PBE run on Pb3Al [P-6m2], on the lattice of In3Al finished: calculated bandgap energy = 0.0 eV